{"formula": "amorphous SiO2 with 4.1 OH/nm²", "case": "MoO2Cl2 adsorbed on a full inhibitor layer of benzotriazole (bound by benzotriazole + OH* → C6H4N3* + H2O; 2.1 per nm²), 1.45 nm² cell", "xc": "transition-state theory on rev-vdW-DF2//r2SCAN+rVV10", "remark": "not checked against measurements; one patch of a glass that a learned potential made; the slab has a lower form; with estimated vibrations", "Ea(molecular desorption, 400 °C) in the Arrhenius rate law [eV]": 0.93, "log10 of the rate constant for non-dissociative desorption in s⁻¹ at 250 °C": 8.3, "log10 of the rate constant for non-dissociative desorption in s⁻¹ at 400 °C": 10.3, "log10 of the rate constant for non-dissociative desorption in s⁻¹ at 550 °C": 11.6}
{"formula": "amorphous HfO2 with 6.7 OH per nm²", "case": "bis(ethylcyclopentadienyl)ruthenium adsorbed on a full inhibitor layer of (dimethylamino)trimethylsilane (bound by SiMe3(NMe2) + H* → SiC3H9* + C2H7N; 2.5 per nm²), 1.19 nm² cell", "xc": "transition-state theory on rev-vdW-DF2//r2SCAN+rVV10", "remark": "not checked against measurements; one patch of a glass that a learned potential made; with estimated vibrations", "Ea(molecular desorption, 250 °C) in the Arrhenius rate law [eV]": 0.66, "log10 of the rate constant for non-dissociative desorption in s⁻¹ at 150 °C": 10.3, "log10 of the rate constant for non-dissociative desorption in s⁻¹ at 250 °C": 11.9, "log10 of the rate constant for non-dissociative desorption in s⁻¹ at 350 °C": 12.9}
{"formula": "clean W(110)", "case": "bis(cyclopentadienyl)dihydridomolybdenum adsorbed on a full inhibitor layer of bis(dimethylamino)dimethylsilane (bound by SiMe2(NMe2)2 → SiC4H12N* + C2H6N*; 1.3 per nm²), less one molecule per cell,, 1.48 nm² cell", "xc": "transition-state theory on rev-vdW-DF2//r2SCAN+rVV10", "remark": "not checked against measurements; with estimated vibrations", "Ea(molecular desorption, 250 °C) in the Arrhenius rate law [eV]": 4.20, "log10 of the rate constant for non-dissociative desorption in s⁻¹ at 150 °C": -32.2, "log10 of the rate constant for non-dissociative desorption in s⁻¹ at 250 °C": -22.6, "log10 of the rate constant for non-dissociative desorption in s⁻¹ at 350 °C": -16.1}
{"formula": "amorphous Si3N4, surface groups: 4.3 NH2/nm² + 4.3 NH/nm²", "case": "RuO4 adsorbed on a full inhibitor layer of butanoic acid (bound by nPrCOOH + NH2* → C4H7O2* + NH3; 4.3 per nm²), less one molecule per cell,, 1.16 nm² cell", "xc": "transition-state theory on r2SCAN+rVV10", "remark": "not checked against measurements; one patch of a glass that a learned potential made; the slab has a lower form; with estimated vibrations", "Ea(molecular desorption, 250 °C) in the Arrhenius rate law [eV]": 0.39, "log10 of the desorption prefactor of the molecularly adsorbed species in s⁻¹ at 250 °C": 15.4, "log10 of the rate constant for non-dissociative desorption in s⁻¹ at 150 °C": 10.7, "log10 of the rate constant for non-dissociative desorption in s⁻¹ at 250 °C": 11.6, "log10 of the rate constant for non-dissociative desorption in s⁻¹ at 350 °C": 12.2}
{"formula": "amorphous Al2O3 with 7.2 OH/nm²", "case": "butanal adsorbed, 1.11 nm² cell", "xc": "transition-state theory on rev-vdW-DF2//r2SCAN+rVV10", "remark": "not checked against measurements; includes a surface proton's move; one patch of a glass that a learned potential made; the slab has a lower form", "Ea(molecular desorption, 250 °C) in the Arrhenius rate law [eV]": 0.91, "log10 of the rate constant for non-dissociative desorption in s⁻¹ at 150 °C": 7.2, "log10 of the rate constant for non-dissociative desorption in s⁻¹ at 250 °C": 9.2, "log10 of the rate constant for non-dissociative desorption in s⁻¹ at 350 °C": 10.6, "log10 of the rate constant for non-dissociative desorption in s⁻¹ at 450 °C": 11.6}
{"formula": "bare Ru(0001)", "case": "MoF6 adsorbed, 1.01 nm² cell", "xc": "transition-state theory on r2SCAN+rVV10", "Ea(molecular desorption, 250 °C) in the Arrhenius rate law [eV]": 2.25, "log10 of the desorption prefactor of the molecularly adsorbed species in s⁻¹ at 250 °C": 17.5, "log10 of the rate constant for non-dissociative desorption in s⁻¹ at 150 °C": -9.2, "log10 of the rate constant for non-dissociative desorption in s⁻¹ at 250 °C": -4.1, "log10 of the rate constant for non-dissociative desorption in s⁻¹ at 350 °C": -0.6, "log10 of the rate constant for non-dissociative desorption in s⁻¹ at 450 °C": 1.8}